Simulation summary

Cs4KBi4 [C2/m, #12] was studied in r2SCAN+rVV10, where its shear modulus equals 6 GPa and its Young's modulus equals 15 GPa.
Within r2SCAN+rVV10, Ag2GeS3 [P212121, #19] is found to have an energy of formation of -0.26 eV/atom. As measured, Ag2GeS3 (Cmc21) has a formation enthalpy of -198 kJ/mol (298 K, EMF).
CuIn31O32 [I4mm, #107] was studied in r²SCAN (remark: the magnetic order is undecided), where its net moment equals 0.03 μB/atom.
Within HSE, Ba3ZnTiWO9 [P3m1] (remark: without LO-TO splitting) is found to have a top optical phonon of 825 cm-1.
Within r²SCAN, Sc5Cd4 [P63/mcm] is found to have a volume of 22.5 Å³/atom.
Hg4SeS3 [Pmn21] was studied in HSE, where its theoretical band gap equals 0.27 eV.
Within r²SCAN, the (310) facet of Sc4S5 [I4/m, #87] is found to have a work function of 3.35 eV.
La3Ir2O10 [C2/m, #12] was studied in r²SCAN, where its density equals 8.08 g/cm³ and its cohesive energy equals 5.95 eV/atom.